YGa2Sb (#123), As(Sb) center, 1 of 8 replaced | LDA (remark: doubtful: it includes the strain energy of another functional's geometry) | substitutional energy: -0.2 eV
Ba6SbAsCl2Br4 (I4/mmm) | TM | E_form: -2.0 eV per atom
Ba2Au (#227), (110) surface plane, film thickness 11.6 Å | r²SCAN | D(E) averaged from about 0.2 eV below to about 0.2 eV above EF: 0.768 states/eV per atom
Zr2V3Al (#166), Mo(Zr) center, dopant: Mo, 12.5% | vdW-DF-cx | D(E) averaged from about 0.4 eV below to about 0.4 eV above EF: 1.385 states/eV per atom
ordered Ca3Ga0.5Al0.5 (#139), (100) surface plane, film thickness 13.1 Å | HISS | calculated energy band gap: 0.0 eV
InGa6As7 (#146) | HSE | calculated maximum gap around the Fermi energy: 1.167 eV | calculated highest occupied to lowest unoccupied eigenvalue gap: 1.167 eV
Au4GeP10 (R3m), neutral Au vacancy (4-fold site), 30-atom cell | r²SCAN | average nearest-neighbor outward relaxation at the defect site: -0.133 Å | largest displacement magnitude among host-lattice atoms: 0.147 Å
ordered Ga2Si0.5Ge0.5Te (#82) | PET-OMat-S+D3(BJ) (machine-learned potential) | B0: 51 GPa
6R-TaSe2 (R3m), Y substituting for Ta (site 1 of 2), 1 in 8 | LDA | substitutional energy: -1.2 eV
Ca3Pd2Au7 (C2/m), Na substituting for Ca (20-fold site), 1 in 9 | HSE | substitutional energy: 1.5 eV
molybdenum diarsenide (MoAs2) (#4) | LDA | D(E) averaged from about 0.4 eV below to about 0.4 eV above EF: 0.274 states/eV per atom
ordered CaAgAl1.5Ga1.5 (#5) | LDA (remark: doubtful: it includes the strain energy of another functional's geometry) | ΔH_mix relative to CaAgGa3 (I4mm) and CaAgAl3 (I4mm): -50.42 meV/atom